Simulation summary

1. Np3AcTl2O12 (C2/m, monoclinic): r²SCAN+U mean atoms-in-molecules (AIM) charge on Tl 0.84 e, mean atoms-in-molecules (AIM) charge on Ac 2.36 e, mean atoms-in-molecules (AIM) charge on Np 2.88 e, mean atoms-in-molecules (AIM) charge on O -1.06 e